Calculated properties

We ran ωB97M-V//ωB97X-D3(BJ) on the gas-phase dissociation MoF5(NiPr2)⁺ → MoF5 + NiPr2⁺ (rearranged) (remark: not checked against measurements; the ion is at best metastable) and found that its dissociation energy at 0 K is -2.66 eV. We ran ωB97M-V//ωB97X-D3(BJ) on the gas-phase dissociation CuCp(NCMe)⁻ (rearranged) → CuCp⁻ + MeCN (NCMe: acetonitrile) (remark: not checked against measurements; the ion may have a lower form; a structure keeps a stray imaginary mode) and found that its dissociation energy at 0 K is 0.84 eV. When gas-phase cleavage of Cr(CO)4(PH3)⁺ into Cr(CO)3(PH3) and CO with charge retention on CO is calculated with ωB97M-V//ωB97X-D3(BJ) (remark: not checked against measurements; far from the other functionals; the double hybrid and the other functionals disagree; a ground state's spin is unsure), the dissociation energy at 0 K is 9.05 eV. When the gas-phase dissociation MnCp(CO)2(PF3)⁺ → MnCp(CO)(PF3) + CO⁺ is calculated with ωB97M-V//ωB97X-D3(BJ) (remark: not checked against measurements; the double hybrid and the other functionals disagree; a ground state's spin is unsure), the dissociation energy at 0 K is 8.70 eV. We ran ωB97M-V//ωB97X-D3(BJ) on the gas-phase dissociation CoCp(SMe2)⁺ → CoCp⁺ + Me2S (remark: not checked against measurements) and found that its dissociation energy at 0 K is 2.22 eV. We ran ωB97M-V//ωB97X-D3(BJ) on the gas-phase dissociation Se(NHMe)(NEtMe)⁺ → Se(NEtMe)⁺ + NHMe (remark: not checked against measurements; the ion is at best metastable) and found that its dissociation energy at 0 K is 2.39 eV. When the gas-phase dissociation CrO2H(NMe2)⁺ (rearranged) → CrO2H⁺ (rearranged) + NMe2 is calculated with ωB97M-V//ωB97X-D3(BJ) (remark: not checked against measurements; unsure, as CCSD(T) disagrees; the double hybrid and the other functionals disagree; spin-contaminated), the dissociation energy at 0 K is 3.55 eV. When the gas-phase dissociation SeMe(OSiMe3)⁻ → Se(OSiMe3) + CH3⁻ is calculated with ωB97M-V//ωB97X-D3(BJ) (remark: not checked against measurements), the dissociation energy at 0 K is 3.22 eV.